{"compound": "ordered AlP0.5As0.5", "space_group": "No. 8", "system": "neutral P-on-As antisite, under -3.6% of biaxial strain in the (11-20) plane ({110} on the underlying cubic axes), 36-atom cell, from the pure elements", "method": "SCAN", "remark": "doubtful: it includes the strain energy of another functional's geometry", "defect formation energy [eV]": -0.4}
{"compound": "titanium carbide (TiC)", "space_group": "No. 194", "system": "neutral C-site vacancy, 32-atom cell, C-rich", "method": "r2SCAN", "defect formation energy [eV]": 2.0}
{"compound": "Ga5AlP3As3", "space_group": "No. 6", "system": "neutral P-site vacancy (site 1 of 3), 24-atom cell, from the pure elements", "method": "PBE+D3(BJ)", "remark": "doubtful: it includes the strain energy of another functional's geometry", "defect formation energy [eV]": 3.6}
{"compound": "zincblende GaAs", "space_group": "No. 216", "system": "neutral Ga-on-As antisite, 32-atom cell, Ga-rich", "method": "MACE-MPA-0+D3(BJ) (machine-learned potential)", "defect formation energy [eV]": 0.7}
{"compound": "cesium bromide (CsBr)", "space_group": "No. 139", "system": "neutral Cs-site vacancy, under -1.5% of biaxial strain in the (001) plane, 32-atom cell, Br-rich", "method": "MACE-MPA-0+D3(BJ) (machine-learned potential)", "defect formation energy [eV]": -1.1}
{"compound": "TaHfC2", "space_group": "P-6m2", "system": "neutral Hf vacancy, 32-atom cell, from the pure elements", "method": "LAK", "remark": "doubtful: it includes the strain energy of another functional's geometry", "defect formation energy [eV]": 6.1}
{"compound": "Si2GeO6", "space_group": "No. 5", "system": "neutral Cu interstitial defect, 54-atom cell, from the pure elements", "method": "PBEsol", "remark": "doubtful: it includes the strain energy of another functional's geometry", "defect formation energy [eV]": 3.9}
{"compound": "intermetallic CaHg", "space_group": "No. 65", "system": "neutral Hg-site vacancy, under +1% of biaxial strain in the (110) plane, 32-atom cell, Hg-rich", "method": "PBEsol", "defect formation energy [eV]": 1.4}